vdW-DF3-opt1 gives Au substituting for Zn in wurtzite ZnTe (P63mc) (1 in 18) (remark: doubtful: it includes the strain energy of another functional's geometry) a substitution energy of 1.42 eV.
AM05 predicts that In replacing Au (InAu) in BiAuLa (P6₃/mmc) (substituted fraction x = 1/12) (remark: doubtful: it includes the strain energy of another functional's geometry) has a substitution energy of 1.31 eV.
PET-OMat-S (machine-learned potential) predicts that Au replacing Mn (AuMn) in AlMn (Pm-3m) (substituted fraction x = 1/16) has a substitution energy of 0.31 eV.
r²SCAN gives Cd replacing Tl (CdTl) in TlLi₃ (Fm-3m) (substituted fraction x = 1/8) a substitution energy of 0.32 eV.
HSE predicts that Co replacing Ta (CoTa) in A15 AuTa₃ (substituted fraction x = 1/24) has a substitution energy of 1.09 eV.
GGA-PBEsol predicts that Li replacing Ga (LiGa) (10-fold site) in Ga₆Zn₂Ba (P4/mmm) (substituted fraction x = 1/24) has a substitution energy of -0.76 eV.
GGA-PBEsol predicts that P substituting for S (site 3 of 4) in Ti2Sn2S5Se3 (Cm) (1 in 10) has a substitution energy of 1.81 eV.
r²SCAN gives I substituting for Br in a sheet of NbS2Br2 (1 in 12) a substitution energy of 0.56 eV.
optPBE-vdW predicts that Pt substituting for Rh in Ir4Rh (C2/m) (1 in 6) (remark: doubtful: it includes the strain energy of another functional's geometry) has a substitution energy of 0.32 eV.
GGA-PBEsol predicts that Cu replacing Al (CuAl) (next to 6 Al and 8 Ru) in Al₃Ru₂ (I4/mmm) (substituted fraction x = 1/15) has a substitution energy of 2.10 eV.
r2SCAN+D3(BJ) gives Sb replacing Cu (SbCu) in CuSr₂O₃ (Immm) (substituted fraction x = 1/5) a substitution energy of 0.20 eV.
PET-OMAD-S (machine-learned potential) gives Ca substituting for Mg in MgY3O (R-3m) (1 in 7) a substitution energy of 1.32 eV.
GGA-PBEsol gives Ag replacing vanadium (Ag(V)) (12-fold site) in V₅S₄ (I4/m) (substituted fraction x = 1/15) a substitution energy of 3.06 eV.
r²SCAN gives Cd replacing Na (CdNa) (site 2 of 2) in ScLiNa₂Cl₆ (R3) (substituted fraction x = 1/6) a substitution energy of 3.36 eV.
vdW-DF2 gives Fe replacing In (FeIn) (site 1 of 2) in bixbyite In₂O₃ (substituted fraction x = 1/16) (remark: doubtful: it includes the strain energy of another functional's geometry) a substitution energy of 0.55 eV.
GGA-PBEsol predicts that In replacing Zn (InZn) (site 1 of 5) in Zn₅CdSSe₅ (P3m1) (substituted fraction x = 1/15) has a substitution energy of 1.40 eV.
r2SCAN+rVV10 predicts that S substituting for Te (3-fold site) in In3Te4 (R-3m) (1 in 16) has a substitution energy of -0.46 eV.
r2SCAN+D3(BJ) gives Ti replacing Nb (TiNb) (site 3 of 3) in NbSe₂ (P-6m2) (substituted fraction x = 1/12) (remark: doubtful: it includes the strain energy of another functional's geometry) a substitution energy of -0.47 eV.
HSE gives Pb replacing In (PbIn) (10-fold site) in In₅Rh (I4/mcm) (substituted fraction x = 1/20) (remark: doubtful: it includes the strain energy of another functional's geometry) a substitution energy of 0.55 eV.
r2SCAN+SOC gives B replacing N (BN) (site 1 of 2) in Mo₃NbTi₂N₆ (R3) (substituted fraction x = 1/24) (remark: doubtful: it includes the strain energy of another functional's geometry) a substitution energy of 2.12 eV.
vdW-DF3-opt1 gives Mg substituting for Te in hexagonal GaTe (P63/mmc) (1 in 16) (remark: doubtful: it includes the strain energy of another functional's geometry) a substitution energy of 1.83 eV.
r²SCAN predicts that C replacing P (CP) in Al₂Ga₄N₅P (Cm) (substituted fraction x = 1/6) (remark: doubtful) has a substitution energy of -0.13 eV.
HSE gives Ga substituting for In (site 3 of 6) in In6AsSb5 (P1) (1 in 18) (remark: doubtful: it includes the strain energy of another functional's geometry) a substitution energy of -0.07 eV.
OFR2 gives Ga replacing Mg (GaMg) in Al₃Ag₄MgCa₂ (P-4m2) (substituted fraction x = 1/4) (remark: doubtful: it includes the strain energy of another functional's geometry) a substitution energy of -0.07 eV.
LDA gives Pb replacing Bi (PbBi) in rhombohedral double perovskite TaBiBa₂O₆ (substituted fraction x = 1/4) (remark: doubtful: it includes the strain energy of another functional's geometry) a substitution energy of 0.83 eV.
HSE predicts that Zn replacing Cu (ZnCu) in Ga₂Cu₂Ag (P4/mbm) (substituted fraction x = 1/12) has a substitution energy of 0.54 eV.
SOGGA gives Ag replacing Ir (AgIr) in Ni₂IrLa (R3m) (substituted fraction x = 1/8) (remark: doubtful: it includes the strain energy of another functional's geometry) a substitution energy of 0.85 eV.
GGA-PBEsol predicts that Si substituting for C (site 1 of 2) in Ti2CN (P-1) (1 in 6) has a substitution energy of 3.96 eV.
HSE predicts that Li replacing Au (LiAu) in AuPd₂Pt (C2/m) (substituted fraction x = 1/9) has a substitution energy of -1.41 eV.
HSE gives Co replacing Pt (CoPt) in Al₄Pt₂Ru (R-3m) (substituted fraction x = 1/8) (remark: doubtful) a substitution energy of 2.74 eV.
HSE gives As replacing Te (AsTe) (5-fold site) in RbCsTe₃ (Cc) (substituted fraction x = 1/18) (remark: doubtful: it includes the strain energy of another functional's geometry) a substitution energy of 0.61 eV.
r²SCAN predicts that Hf replacing Ti (Hf(Ti)) (site 1 of 2) in MoVTi₂C₄ (R3m) (substituted fraction x = 1/8) (remark: doubtful: the cells may differ in a second way, such as a distortion that only some of them made, so their differences needn't come from the stated change) has a substitution energy of 0.15 eV.